* a regular Si-O bond near the interface of SiO2 on Si(001), 0.5 Å into the Si from interface 1, total charge 0, reaction: Si-O + H2O → Si-OH + H-O: r2SCAN + harmonic transition-state theory (remark: one path at one site in one model; only H's modes are counted, with one too many at the saddle; no tunnelling; not checked against measurements) KIE (k$_H$/k$_D$) of the forward reaction at 125 °C 2.0, KIE (k$_H$/k$_D$) of the forward reaction at 400 °C 1.5, hydrogen/deuterium rate ratio of the back reaction at 125 °C 1.9, hydrogen/deuterium rate ratio of the back reaction at 400 °C 1.5
* Si$_{0.5}$Ge$_{0.5}$(001)/SiO$_2$ interface with Si$_{0.5}$Ge$_{0.5}$ pseudomorphically strained to Si, Si dangling bond (backed by two Si and one Ge, a model of the Pb1 centre) near the interface, 1.0 Å into the Si0.5Ge0.5 from interface 1, total charge 0, reaction: Si• + H2O → Si-OH + H: r2SCAN + harmonic transition-state theory (remark: one path at one site in one model; the released atom ends up bonded, not free; an end point may not be fully relaxed; only H's modes are counted; no tunnelling; not checked against measurements) KIE (k$_H$/k$_D$) of the forward reaction at 125 °C 7.4, KIE (k$_H$/k$_D$) of the forward reaction at 400 °C 3.2